Computed values

r²SCAN + spin-orbit coupling + Boltzmann transport with a constant relaxation time gives β-ZrSi (at the r2SCAN equilibrium geometry, lattice constants ordered c < a < b) (remark: the same calculation in r2SCAN missed its lab check on Hall coefficients for a constant mean free path; a component's sign depends on the scattering that is assumed) a normal Hall coefficient at 295 K (low field along a, negative for n-type conduction) of -10.8 ×10⁻¹⁰ m³/C, a low-field ordinary Hall constant at 295 K for a field applied along the b direction (positive if hole-like) of -1.91 ×10⁻¹⁰ m³/C, a low-field ordinary RH (295 K, H ∥ c) of -21.0 ×10⁻¹⁰ m³/C and a direction-averaged ordinary low-field Hall coefficient RH at 295 K (negative for electrons) of -11.2 ×10⁻¹⁰ m³/C. LAK + Boltzmann transport with a constant mean free path predicts that Na5Sn2 (R-3m) (r2SCAN lattice parameters and atomic positions) (remark: the same calculation in r2SCAN missed its lab check; a component's sign depends on the scattering that is assumed) has a normal Hall coefficient at 295 K (low field along a, negative for n-type conduction) of 11.2 ×10⁻¹⁰ m³/C, a low-field ordinary RH (295 K, H ∥ c) of -0.438 ×10⁻¹⁰ m³/C and a direction-averaged ordinary low-field Hall coefficient RH at 295 K (negative for electrons) of 7.35 ×10⁻¹⁰ m³/C. HSE06 + Boltzmann transport with a constant mean free path gives Ni5Al3 (Cmmm) (at the r2SCAN equilibrium geometry, lattice constants ordered c < a < b) (remark: the same calculation in r2SCAN missed its lab check) a normal Hall coefficient at 295 K (low field along a, negative for n-type conduction) of -1.79 ×10⁻¹⁰ m³/C, a low-field ordinary Hall constant at 295 K for a field applied along the b direction (positive if hole-like) of -3.50 ×10⁻¹⁰ m³/C, a low-field ordinary RH (295 K, H ∥ c) of -1.92 ×10⁻¹⁰ m³/C and a direction-averaged ordinary low-field Hall coefficient RH at 295 K (negative for electrons) of -2.40 ×10⁻¹⁰ m³/C. r²SCAN + spin-orbit coupling + Boltzmann transport with a constant mean free path predicts that Y3Tl5 (Cmcm) (r²SCAN geometry, b < a < c setting) (remark: the same calculation in r2SCAN missed its lab check; a component's sign depends on the scattering that is assumed) has a normal Hall coefficient at 295 K (low field along a, negative for n-type conduction) of -0.003 ×10⁻¹⁰ m³/C, a low-field ordinary Hall constant at 295 K for a field applied along the b direction (positive if hole-like) of -5.22 ×10⁻¹⁰ m³/C, a low-field ordinary RH (295 K, H ∥ c) of -0.809 ×10⁻¹⁰ m³/C and a direction-averaged ordinary low-field Hall coefficient RH at 295 K (negative for electrons) of -2.01 ×10⁻¹⁰ m³/C. LAK + Boltzmann transport with a constant relaxation time predicts that Ti2PbC (P63/mmc) (r2SCAN structure) (remark: the same calculation in r2SCAN missed its lab check on Hall coefficients for a constant mean free path; so anisotropic that a polycrystal's value can lie far from the mean) has a normal Hall coefficient at 295 K (low field along a, negative for n-type conduction) of -5.17 ×10⁻¹⁰ m³/C, a low-field ordinary RH (295 K, H ∥ c) of -1.95 ×10⁻¹⁰ m³/C and a direction-averaged ordinary low-field Hall coefficient RH at 295 K (negative for electrons) of -4.10 ×10⁻¹⁰ m³/C. r²SCAN + Boltzmann transport with a constant relaxation time predicts that La2Zn17 (R-3m) (r2SCAN structure) (remark: this method missed its lab check on Hall coefficients for a constant mean free path) has a normal Hall coefficient at 295 K (low field along a, negative for n-type conduction) of 1.02 ×10⁻¹⁰ m³/C, a low-field ordinary RH (295 K, H ∥ c) of 4.71 ×10⁻¹⁰ m³/C and a direction-averaged ordinary low-field Hall coefficient RH at 295 K (negative for electrons) of 2.25 ×10⁻¹⁰ m³/C. PBEsol + Boltzmann transport with electron-phonon scattering predicts that hcp Pb (P63/mmc) (remark: the same calculation in r2SCAN missed its lab check on Hall coefficients for a constant mean free path; the phonons aren't converged) has a normal Hall coefficient at 295 K (low field along a, negative for n-type conduction) of 0.673 ×10⁻¹⁰ m³/C, a low-field ordinary RH (295 K, H ∥ c) of 0.878 ×10⁻¹⁰ m³/C, a direction-averaged ordinary low-field Hall coefficient RH at 295 K (negative for electrons) of 0.742 ×10⁻¹⁰ m³/C and a phonon-limited Hall mobility at 295 K from direction-averaged transport coefficients of 5.1 cm2/V·s. LAK + Boltzmann transport with a constant relaxation time gives CaCu2P2 (I4/mmm) (r2SCAN lattice parameters and atomic positions) (remark: the same calculation in r2SCAN missed its lab check on Hall coefficients for a constant mean free path; the mean Hall coefficient's sign depends on the scattering that is assumed) a normal Hall coefficient at 295 K (low field along a, negative for n-type conduction) of 15.4 ×10⁻¹⁰ m³/C, a low-field ordinary RH (295 K, H ∥ c) of -6.81 ×10⁻¹⁰ m³/C and a direction-averaged ordinary low-field Hall coefficient RH at 295 K (negative for electrons) of 8.00 ×10⁻¹⁰ m³/C. r²SCAN + spin-orbit coupling + Boltzmann transport with a constant relaxation time gives Pd2PbBi (Cm) (r2SCAN structure, axes c < a < b) (remark: the same calculation in r2SCAN missed its lab check on Hall coefficients for a constant mean free path; the mean Hall coefficient's sign depends on the scattering that is assumed) a direction-averaged ordinary low-field Hall coefficient RH at 295 K (negative for electrons) of -0.475 ×10⁻¹⁰ m³/C. LAK + Boltzmann transport with a constant relaxation time predicts that ZrCu2Zn (Fm-3m) (r2SCAN lattice parameters and atomic positions) (remark: the same calculation in r2SCAN missed its lab check on Hall coefficients for a constant mean free path) has an ordinary low-field Hall coefficient RH at 295 K (negative for electrons) of 0.975 ×10⁻¹⁰ m³/C. r²SCAN + spin-orbit coupling + Boltzmann transport with a constant mean free path gives ScCd3 (P63/mmc) (r2SCAN lattice parameters and atomic positions) (remark: the same calculation in r2SCAN missed its lab check; the mean Hall coefficient's sign depends on the scattering that is assumed) a normal Hall coefficient at 295 K (low field along a, negative for n-type conduction) of -1.61 ×10⁻¹⁰ m³/C, a low-field ordinary RH (295 K, H ∥ c) of 6.67 ×10⁻¹⁰ m³/C and a direction-averaged ordinary low-field Hall coefficient RH at 295 K (negative for electrons) of 1.15 ×10⁻¹⁰ m³/C. LAK + Boltzmann transport with a constant relaxation time predicts that Sr3Ag2 (R-3) (r2SCAN lattice parameters and atomic positions) (remark: the same calculation in r2SCAN missed its lab check on Hall coefficients for a constant mean free path) has a normal Hall coefficient at 295 K (low field along a, negative for n-type conduction) of -5.47 ×10⁻¹⁰ m³/C, a low-field ordinary RH (295 K, H ∥ c) of -6.75 ×10⁻¹⁰ m³/C and a direction-averaged ordinary low-field Hall coefficient RH at 295 K (negative for electrons) of -5.90 ×10⁻¹⁰ m³/C. r²SCAN + spin-orbit coupling + Boltzmann transport with a constant relaxation time gives PtPb3Bi (P42/mnm) (r2SCAN lattice parameters and atomic positions) (remark: the same calculation in r2SCAN missed its lab check on Hall coefficients for a constant mean free path; without dispersion, so weakly bound layers or chains may lie too far apart; the mean Hall coefficient's sign depends on the scattering that is assumed) a normal Hall coefficient at 295 K (low field along a, negative for n-type conduction) of -5.85 ×10⁻¹⁰ m³/C, a low-field ordinary RH (295 K, H ∥ c) of -16.8 ×10⁻¹⁰ m³/C and a direction-averaged ordinary low-field Hall coefficient RH at 295 K (negative for electrons) of -9.50 ×10⁻¹⁰ m³/C. LAK + Boltzmann transport with a constant relaxation time gives ZrP2 (Pnma) (r²SCAN geometry, b < a < c setting) (remark: the same calculation in r2SCAN missed its lab check on Hall coefficients for a constant mean free path; the mean Hall coefficient's sign depends on the scattering that is assumed; so anisotropic that a polycrystal's value can lie far from the mean) a normal Hall coefficient at 295 K (low field along a, negative for n-type conduction) of 27.7 ×10⁻¹⁰ m³/C, a low-field ordinary Hall constant at 295 K for a field applied along the b direction (positive if hole-like) of -20.0 ×10⁻¹⁰ m³/C, a low-field ordinary RH (295 K, H ∥ c) of 8.41 ×10⁻¹⁰ m³/C and a direction-averaged ordinary low-field Hall coefficient RH at 295 K (negative for electrons) of 5.38 ×10⁻¹⁰ m³/C. PBEsol + Boltzmann transport with a constant relaxation time gives YPt2Si2 (P4/nmm) (r2SCAN structure) (remark: the same calculation in r2SCAN missed its lab check on Hall coefficients for a constant mean free path) a normal Hall coefficient at 295 K (low field along a, negative for n-type conduction) of 1.16 ×10⁻¹⁰ m³/C, a low-field ordinary RH (295 K, H ∥ c) of 0.191 ×10⁻¹⁰ m³/C and a direction-averaged ordinary low-field Hall coefficient RH at 295 K (negative for electrons) of 0.837 ×10⁻¹⁰ m³/C. LAK + Boltzmann transport with a constant relaxation time gives YPdGa2 (Cmcm) (r²SCAN meta-GGA geometry, axes labelled b, c, a from longest to shortest) (remark: the same calculation in r2SCAN missed its lab check on Hall coefficients for a constant mean free path) a normal Hall coefficient at 295 K (low field along a, negative for n-type conduction) of 2.88 ×10⁻¹⁰ m³/C, a low-field ordinary Hall constant at 295 K for a field applied along the b direction (positive if hole-like) of 6.39 ×10⁻¹⁰ m³/C, a low-field ordinary RH (295 K, H ∥ c) of 4.59 ×10⁻¹⁰ m³/C and a direction-averaged ordinary low-field Hall coefficient RH at 295 K (negative for electrons) of 4.62 ×10⁻¹⁰ m³/C. r²SCAN + spin-orbit coupling + Boltzmann transport with a constant mean free path gives CaPtGe2 (Immm) (relaxed using the r2SCAN functional, a the shortest axis and c the longest) (remark: the same calculation in r2SCAN missed its lab check; a component's sign depends on the scattering that is assumed; so anisotropic that a polycrystal's value can lie far from the mean) a normal Hall coefficient at 295 K (low field along a, negative for n-type conduction) of -2.08 ×10⁻¹⁰ m³/C, a low-field ordinary Hall constant at 295 K for a field applied along the b direction (positive if hole-like) of 1.79 ×10⁻¹⁰ m³/C, a low-field ordinary RH (295 K, H ∥ c) of -0.085 ×10⁻¹⁰ m³/C and a direction-averaged ordinary low-field Hall coefficient RH at 295 K (negative for electrons) of -0.124 ×10⁻¹⁰ m³/C. RPBE + Boltzmann transport with electron-phonon scattering gives breithauptite (NiSb) (P63/mmc) (remark: the same calculation in r2SCAN missed its lab check on Hall coefficients for a constant mean free path) a normal Hall coefficient at 295 K (low field along a, negative for n-type conduction) of -0.187 ×10⁻¹⁰ m³/C, a low-field ordinary RH (295 K, H ∥ c) of -1.72 ×10⁻¹⁰ m³/C, a direction-averaged ordinary low-field Hall coefficient RH at 295 K (negative for electrons) of -0.699 ×10⁻¹⁰ m³/C and a phonon-limited Hall mobility at 295 K from direction-averaged transport coefficients of 6.5 cm2/V·s. r²SCAN + Boltzmann transport with a constant mean free path gives sudburyite (PdSb) (P63/mmc) (r2SCAN structure) (remark: this method missed its lab check) a normal Hall coefficient at 295 K (low field along a, negative for n-type conduction) of -0.416 ×10⁻¹⁰ m³/C, a low-field ordinary RH (295 K, H ∥ c) of -2.03 ×10⁻¹⁰ m³/C and a direction-averaged ordinary low-field Hall coefficient RH at 295 K (negative for electrons) of -0.953 ×10⁻¹⁰ m³/C. r²SCAN + spin-orbit coupling + Boltzmann transport with a constant relaxation time gives Y2Ni12P7 (P-6) (r2SCAN lattice parameters and atomic positions) (remark: the same calculation in r2SCAN missed its lab check on Hall coefficients for a constant mean free path; so anisotropic that a polycrystal's value can lie far from the mean) a normal Hall coefficient at 295 K (low field along a, negative for n-type conduction) of 2.31 ×10⁻¹⁰ m³/C, a low-field ordinary RH (295 K, H ∥ c) of 2.96 ×10⁻¹⁰ m³/C and a direction-averaged ordinary low-field Hall coefficient RH at 295 K (negative for electrons) of 2.53 ×10⁻¹⁰ m³/C. HSE06 + Boltzmann transport with a constant relaxation time gives h-ZrRuP (P-62m) (r2SCAN lattice parameters and atomic positions) (remark: the same calculation in r2SCAN missed its lab check on Hall coefficients for a constant mean free path; a component's sign depends on the scattering that is assumed; so anisotropic that a polycrystal's value can lie far from the mean) a normal Hall coefficient at 295 K (low field along a, negative for n-type conduction) of 2.00 ×10⁻¹⁰ m³/C, a low-field ordinary RH (295 K, H ∥ c) of 14.4 ×10⁻¹⁰ m³/C and a direction-averaged ordinary low-field Hall coefficient RH at 295 K (negative for electrons) of 6.15 ×10⁻¹⁰ m³/C. r²SCAN + Boltzmann transport with a constant mean free path predicts that C15 SrPd2 (r2SCAN lattice parameters and atomic positions) (remark: this method missed its lab check; the mean Hall coefficient's sign depends on the scattering that is assumed) has an ordinary low-field Hall coefficient RH at 295 K (negative for electrons) of -17.0 ×10⁻¹⁰ m³/C. r²SCAN + Boltzmann transport with a constant relaxation time gives Y3WB7 (Cmcm) (r²SCAN meta-GGA geometry, axes labelled b, c, a from longest to shortest) (remark: this method missed its lab check on Hall coefficients for a constant mean free path) a normal Hall coefficient at 295 K (low field along a, negative for n-type conduction) of -35.3 ×10⁻¹⁰ m³/C, a low-field ordinary Hall constant at 295 K for a field applied along the b direction (positive if hole-like) of -67.7 ×10⁻¹⁰ m³/C, a low-field ordinary RH (295 K, H ∥ c) of -1.67 ×10⁻¹⁰ m³/C and a direction-averaged ordinary low-field Hall coefficient RH at 295 K (negative for electrons) of -34.9 ×10⁻¹⁰ m³/C. LAK + Boltzmann transport with a constant mean free path gives Heusler ScPt2Sn (r2SCAN lattice parameters and atomic positions) (remark: the same calculation in r2SCAN missed its lab check; the lattice has imaginary phonons at 295 K in one or more functionals) an ordinary low-field Hall coefficient RH at 295 K (negative for electrons) of 0.201 ×10⁻¹⁰ m³/C. PBEsol + Boltzmann transport with a constant relaxation time gives BaAu2 (P6/mmm) (r2SCAN lattice parameters and atomic positions) (remark: the same calculation in r2SCAN missed its lab check on Hall coefficients for a constant mean free path) a normal Hall coefficient at 295 K (low field along a, negative for n-type conduction) of -4.96 ×10⁻¹⁰ m³/C, a low-field ordinary RH (295 K, H ∥ c) of -2.78 ×10⁻¹⁰ m³/C and a direction-averaged ordinary low-field Hall coefficient RH at 295 K (negative for electrons) of -4.23 ×10⁻¹⁰ m³/C. HSE06 + Boltzmann transport with a constant relaxation time gives TiSnSb (Fddd) (r2SCAN structure, axes a < b < c) (remark: the same calculation in r2SCAN missed its lab check on Hall coefficients for a constant mean free path; the mean Hall coefficient's sign depends on the scattering that is assumed) a normal Hall coefficient at 295 K (low field along a, negative for n-type conduction) of 0.093 ×10⁻¹⁰ m³/C, a low-field ordinary Hall constant at 295 K for a field applied along the b direction (positive if hole-like) of -7.05 ×10⁻¹⁰ m³/C, a low-field ordinary RH (295 K, H ∥ c) of -3.10 ×10⁻¹⁰ m³/C and a direction-averaged ordinary low-field Hall coefficient RH at 295 K (negative for electrons) of -3.35 ×10⁻¹⁰ m³/C. LAK + Boltzmann transport with a constant relaxation time predicts that TiIrGe (Pnma) (r²SCAN geometry, b < a < c setting) (remark: the same calculation in r2SCAN missed its lab check on Hall coefficients for a constant mean free path) has a normal Hall coefficient at 295 K (low field along a, negative for n-type conduction) of -1.16 ×10⁻¹⁰ m³/C, a low-field ordinary Hall constant at 295 K for a field applied along the b direction (positive if hole-like) of 1.12 ×10⁻¹⁰ m³/C, a low-field ordinary RH (295 K, H ∥ c) of -0.881 ×10⁻¹⁰ m³/C and a direction-averaged ordinary low-field Hall coefficient RH at 295 K (negative for electrons) of -0.306 ×10⁻¹⁰ m³/C. HSE06 + Boltzmann transport with a constant relaxation time predicts that A15 Nb3Si (Pm-3n) (r2SCAN lattice parameters and atomic positions) (remark: the same calculation in r2SCAN missed its lab check on Hall coefficients for a constant mean free path; the lattice has imaginary phonons at 295 K in one or more functionals) has an ordinary low-field Hall coefficient RH at 295 K (negative for electrons) of 0.886 ×10⁻¹⁰ m³/C. r²SCAN + Boltzmann transport with a constant mean free path predicts that Zr5Pb3 (P63/mcm) (r2SCAN lattice parameters and atomic positions) (remark: this method missed its lab check; a component's sign depends on the scattering that is assumed; the bands' parts of the mean Hall coefficient nearly cancel, so unequal scattering could change even its sign) has a normal Hall coefficient at 295 K (low field along a, negative for n-type conduction) of -2.82 ×10⁻¹⁰ m³/C, a low-field ordinary RH (295 K, H ∥ c) of 7.95 ×10⁻¹⁰ m³/C and a direction-averaged ordinary low-field Hall coefficient RH at 295 K (negative for electrons) of 0.767 ×10⁻¹⁰ m³/C. r²SCAN + Boltzmann transport with a constant relaxation time gives ScPtP (Pnma) (r²SCAN geometry, b < a < c setting) (remark: this method missed its lab check on Hall coefficients for a constant mean free path; its Fermi surface is small, so slight doping could change this greatly) a normal Hall coefficient at 295 K (low field along a, negative for n-type conduction) of 48.4 ×10⁻¹⁰ m³/C, a low-field ordinary Hall constant at 295 K for a field applied along the b direction (positive if hole-like) of 19.6 ×10⁻¹⁰ m³/C, a low-field ordinary RH (295 K, H ∥ c) of -65.7 ×10⁻¹⁰ m³/C and a direction-averaged ordinary low-field Hall coefficient RH at 295 K (negative for electrons) of 0.808 ×10⁻¹⁰ m³/C. LAK + Boltzmann transport with a constant relaxation time predicts that Ru (r2SCAN lattice parameters and atomic positions) (remark: the same calculation in r2SCAN missed its lab check on Hall coefficients for a constant mean free path) has a normal Hall coefficient at 295 K (low field along a, negative for n-type conduction) of 0.969 ×10⁻¹⁰ m³/C, a low-field ordinary RH (295 K, H ∥ c) of 0.845 ×10⁻¹⁰ m³/C and a direction-averaged ordinary low-field Hall coefficient RH at 295 K (negative for electrons) of 0.928 ×10⁻¹⁰ m³/C. LAK + Boltzmann transport with a constant mean free path predicts that Ti8C5 (R-3m) (r2SCAN structure) (remark: the same calculation in r2SCAN missed its lab check) has a normal Hall coefficient at 295 K (low field along a, negative for n-type conduction) of 3.07 ×10⁻¹⁰ m³/C, a low-field ordinary RH (295 K, H ∥ c) of 3.88 ×10⁻¹⁰ m³/C and a direction-averaged ordinary low-field Hall coefficient RH at 295 K (negative for electrons) of 3.34 ×10⁻¹⁰ m³/C.